DFT results

r2SCAN meta-GGA run on ThBe2Ge2 [P-3m1] finished: density = 7.04 g/cm³, crystal binding energy relative to isolated atoms = 4.55 eV atom⁻¹, DOS(EF) = 0.134 per eV per atom
r2SCAN+rVV10 run on BaPbF6 (barium hexafluoroplumbate(IV)) [C2/m] finished: ΔHf = -3.00 eV atom⁻¹
r2SCAN+D4 run on BC6N [P2221] finished: electron DOS mass = 0.89 mₑ, closest approach in energy of the next band to the lowest conduction band in the vicinity of the CBM = 0.00 eV, electron effective mass in the lightest direction = 0.40 mₑ, largest principal value of the conduction-band effective mass tensor = 1.34 mₑ, CB to CB+1 separation ΔE at the CBM k-point = 0.05 eV, DOS effective mass md* for holes = 0.62 mₑ
r2SCAN, of the electrons alone, at long wavelengths run on CsLiMoO4 (caesium lithium molybdate) [Cm] finished: Δn = 0.009, n = 1.610
r2SCAN+rVV10, from the optical spectrum run on Lu3ScS2Br4 [P3m1] finished: intraband plasma frequency = 2.44 eV
r2SCAN+rVV10 run on CaSbBr [P4/nmm] finished: density = 4.90 g/cm³, signed distance to the hull of all other phases (positive above) = -13 meV atom⁻¹, crystal binding energy relative to isolated atoms = 3.69 eV atom⁻¹, DOS(EF) = 0.12 per eV per atom
r2SCAN meta-GGA run on Yb2Pd2In [P4/mbm] finished: net magnetization = 0.00 μB per atom
a fit to the RPA's screening (on r2SCAN's bands) run on Rb2Ga2As2O7 [P-3m1] finished: inverse screening length = 1.29 Å⁻¹
r2SCAN+rVV10 run on LiLaBiSb [I4/mmm] finished: net magnetization = 0.00 μB per atom
the Bethe-Salpeter equation (on r2SCAN's bands) run on RbNaP2O6 [P1] finished: BSE binding energy of the lowest singlet exciton = 1.425 eV, energy of the first bright exciton relative to the lowest singlet exciton = 0.000 meV, first bright exciton's total oscillator strength = 0.15 per nm³, energy of the lowest singlet exciton relative to the lowest triplet = 274.6 meV
r2SCAN meta-GGA run on NbTc2Sb [Fm-3m] finished: r2SCAN electron-phonon resistivity at 300 K in the lowest-resistivity direction = 29.05 μΩ cm, ratio of the largest to the smallest principal resistivity calculated with r2SCAN = 1, Ziman resistivity ρe-ph at T = 77 K (r²SCAN) = 3.91 μΩ cm, r2SCAN phonon-limited TCR at 300 K = 0.37 % per K, Drude relaxation time at 300 K (r2SCAN) = 29.8 fs, ħω_p (r²SCAN) = 2.38 eV
r2SCAN meta-GGA run on CuF3 [R-3c] finished: calculated E_gap = 1.82 eV